| crystal | symmetry | case | theory | result |
|---|---|---|---|---|
| MgAuF5 | P-1 | temperature: 300, mass of: Au, mass: 24.3 | Boltzmann equation in r²SCAN, with Au's mass set to 24.3 | Tr(κph)/3 at room temperature from the phonon Boltzmann equation at the r2SCAN level, with one atomic species assigned a different mass 4.42 W/(m·K); maximum directional κL at room temperature from the r2SCAN phonon Boltzmann transport equation with one element's mass modified 6.63 W/(m·K); lowest directional κL at room temperature (r2SCAN, phonon BTE, mass of one element altered) 2.75 W/(m·K); r2SCAN-BTE phonon thermal conductivity anisotropy factor (highest/lowest direction) at room temperature after changing the atomic mass of one element 2.41; mean phonon thermal conductivity of the isotopically pure crystal at room temperature from the Boltzmann transport equation in r2SCAN, with the mass of one element altered 4.43 W/(m·K); mean fractional linewidth ⟨Γ/ω⟩ at room temperature from the phonon BTE (r2SCAN, one element assigned a different mass) 3.37 % |
| rock-salt baria | Fm-3m | - | r²SCANh | net magnetization 0.0 μB/atom |
| CdInSbS | R3m | - | r²SCAN+rVV10 | G-modulus 19 GPa; E-modulus 51 GPa |
| CuGaCl4 (copper gallium chloride) | P-42c | - | r²SCAN+rVV10 | theoretical electronic band gap 2.3 eV |